First-principles data

* Ge(111) with one H on every top Ge atom after H→Br exchange of 4.8 per nm², reaction H(surface) + HBr(g) → Br(surface) + H2(g), 1.25 nm² cell: r²SCAN+rVV10 (remark: this method missed its lab check on metals) average ΔE of reaction over the coverage range from zero to the present coverage -0.86 eV, average ΔE of reaction over the coverage range from 2.4 per nm² to the present coverage -0.79 eV
* F adsorbed on clean Si(111)-2×2 (adatom and rest-atom structure), 19.5 atoms/nm², reaction 1/2 F2(g) → F(surface), 1.53 nm² cell: RPBE//r²SCAN+rVV10 (remark: r2SCAN+rVV10 missed its lab check on metals; a rebuilt layer, which a real surface needn't reach) average ΔE of reaction over the coverage range from zero to the present coverage -3.90 eV, average ΔE of reaction over the coverage range from 15.6 per nm² to the present coverage -3.53 eV
* initially bare tetragonal SrTiO3(001), TiO2-ended, after replacing 5.0 O per nm² by S, reaction O(surface) + H2S(g) → S(surface) + H2O(g), 1.21 nm² cell: RPBE//r²SCAN+rVV10 (remark: not checked against measurements; a rebuilt layer, which a real surface needn't reach) average ΔE of reaction over the coverage range from zero to the present coverage -0.19 eV, average ΔE of reaction over the coverage range from 2.5 per nm² to the present coverage 0.48 eV
* diamond(111), with one H on each top C atom, after adsorbing 18.3 O per nm², reaction H2O(g) → O(surface) + H2(g), 0.88 nm² cell: HSE06//r²SCAN+rVV10 (remark: r2SCAN+rVV10 missed its lab check on metals) average ΔE of reaction over the coverage range from zero to the present coverage 1.25 eV
* Rh(111) surface carrying 1.3 adsorbed fluorine atoms per nm², with no termination before adsorption, reaction F(g) → F(surface), 0.75 nm² cell: RPBE//r²SCAN+rVV10 (remark: r2SCAN+rVV10 missed its lab check; its electronic state is in doubt; r2SCAN+rVV10's magnetism here may be an artefact) average ΔE of reaction over the coverage range from zero to the present coverage -3.18 eV
* (111) surface of CoSi₂, terminated by a Si-Co-Si trilayer and initially bare, after adsorbing 12.8 Cl per square nanometre, reaction 1/2 Cl2(g) → Cl(surface), 1.10 nm² cell: r²SCAN+rVV10 (remark: not checked against measurements; a rebuilt layer, which a real surface needn't reach) average ΔE of reaction over the coverage range from zero to the present coverage -1.89 eV, average ΔE of reaction over the coverage range from 8.2 per nm² to the present coverage -1.03 eV
* pristine rutile SnO₂(110) after substitution of 2 F for each of 4.7 O/nm², reaction O(surface) + 2 HF(g) → 2 F(surface) + H2O(g), 1.29 nm² cell: rev-vdW-DF2//r²SCAN+rVV10 (remark: not checked against measurements; sensitive to the slab's thickness) average ΔE of reaction over the coverage range from zero to the present coverage -1.47 eV, average ΔE of reaction over the coverage range from 3.1 per nm² to the present coverage -1.13 eV
* GaN(0001) after 5.7 HCl per nm² adsorb on a surface having three Ga–OH and one Ga–H₂O per four top-layer Ga atoms, reaction HCl(g) → HCl(surface, split or whole), 1.05 nm² cell: r²SCAN+rVV10 (remark: not checked against measurements; a rebuilt layer, which a real surface needn't reach; the polar slab has an unscreened field; the starting surface has a lower form) average ΔE of reaction over the coverage range from 3.8 per nm² to the present coverage -1.06 eV
* fluorinated anatase TiO2(101), with 5.2 terminal F and 5.2 bridging F per nm², after adsorbing 0.9 HF per nm², reaction HF(g) → HF(surface, split or whole), 1.16 nm² cell: rev-vdW-DF2//r²SCAN+rVV10 (remark: not checked against measurements) average ΔE of reaction over the coverage range from zero to the present coverage -0.15 eV
* initially bare 4H-SiC(11-20), after adsorbing 18.6 Cl per nm², reaction 1/2 Cl2(g) → Cl(surface), 1.07 nm² cell: r²SCAN+rVV10 (remark: this method missed its lab check on metals; a rebuilt layer, which a real surface needn't reach) average ΔE of reaction over the coverage range from zero to the present coverage -1.58 eV, average ΔE of reaction over the coverage range from 14.9 per nm² to the present coverage -0.18 eV
* Br-covered ZrN(100) at a coverage of 14.3 Br atoms/nm², starting from the clean surface, reaction Br(g) → Br(surface), 0.84 nm² cell: RPBE//r²SCAN+rVV10 (remark: not checked against measurements; a rebuilt layer, which a real surface needn't reach; its electronic state is in doubt) average ΔE of reaction over the coverage range from zero to the present coverage -2.54 eV
* Ta(110) surface carrying 9.8 adsorbed oxygen atoms per nm², with no termination before adsorption, reaction O(g) → O(surface), 0.92 nm² cell: RPBE//r²SCAN+rVV10 (remark: r2SCAN+rVV10 missed its lab check) average ΔE of reaction over the coverage range from zero to the present coverage -7.28 eV
* Au(111) surface carrying 6.9 adsorbed fluorine atoms per nm², with no termination before adsorption, reaction HF(g) → F(surface) + 1/2 H2(g), 0.87 nm² cell: RPBE//r²SCAN+rVV10 (remark: r2SCAN+rVV10 missed its lab check; a rebuilt layer, which a real surface needn't reach) average ΔE of reaction over the coverage range from zero to the present coverage 1.33 eV